thermal ALD of Ni on Ni(111) using NiCl2 and B2H6 (doses: 10 Pa for 2 s then 100 Pa for 10 s, with 5 s purges) was studied in a mean-field microkinetic model on rev-vdW-DF2 (worse than guessing on published processes) (remark: this model missed its lab check; growth may be false or begin too cold, as the functionals may put it too far downhill; saturation is unsure, as dense layers rebuild the surface; rests on which adsorbates are assumed to crowd each other; the precursor would condense; the film may be impure; near this end, growth may be false, as a reactant would probably just condense), where its low-temperature edge of the ALD window for temperatures scanned from 50 to 400 °C equals 50 °C and its upper bound of the ALD temperature window, 50–400 °C scan equals 50 °C.